Computed values

compound; space group; system; method; result
AgCuAl2S4; I-42m; at 5 GPa; GGA-PBEsol; hole conductivity effective mass (directional harmonic mean) 0.541 m_0
C5H5FAtN; P21/m; -; r²SCAN+D3(BJ); calculated Eg 2.03 eV
rhombohedral F6 Mo1 Pb1; #166; -; r²SCAN+rVV10; "electronic density of states near the Fermi level (within about 0.2 eV) 0.917 states/eV per atom; spin polarization ratio near the Fermi energy 100 %; maximum local spin moment 1.746 μB"
tetragonal Cl4 Li1 Lu1; #88; -; PET-MAD-S 1.6 (machine-learned potential); cell volume per atom 21.8 Å³/atom
monoclinic Co3 Ir1 Ni2; #10; -; r²SCAN+rVV10; E_f 0.03 eV/atom
cubic Co1 O6 Pb2 Sb1; #225; -; PET-OMat-S (machine-learned potential); cell volume per atom 13.0 Å³/atom
trigonal Ca1 Cu2 Se2; #164; -; PBEsol+D3(BJ); hole conductivity effective mass (directional harmonic mean) 0.256 m_0
tetragonal Cu1 Hf1 Zr1; #123; -; optB86b-vdW; electronic density of states near the Fermi level (within about 0.2 eV) 0.568 states/eV per atom
hexagonal C1 Mn1 N2; #187; -; DFT-LDA; total magnetic moment per atom 0.00 Bohr magnetons per atom
orthorhombic Ni2 W1; #63; under biaxial strain of -1% in the (001) plane; r²SCAN; calculated Eg 0.00 eV
Ca2RhZnO6; C2/m; at 10 GPa; r²SCAN; cell volume per atom 10.9 Å³/atom
monoclinic C1 Cl3 F3 Si1; #12; -; B3PW91; calculated minimum direct band gap 8.259 eV